r2SCAN+SOC gives orthorhombic Ru-Cu-Pt-Al compound Ru<sub>2</sub>Cu<sub>7</sub>PtAl<sub>4</sub> (Amm2) (remark: doubtful: it includes the strain energy of another functional's geometry) an E<sub>mix</sub> (ref. RuCu<sub>4</sub>Al<sub>2</sub> and RuPt<sub>4</sub>Al<sub>2</sub>, both I4mm) of -54.72 meV per atom.
HISS gives Ru2Cu3Pt5Al4 (Amm2) (remark: doubtful: it includes the strain energy of another functional's geometry) an E<sub>mix</sub> (ref. RuCu<sub>4</sub>Al<sub>2</sub> and RuPt<sub>4</sub>Al<sub>2</sub>, both I4mm) of -169.9 meV per atom.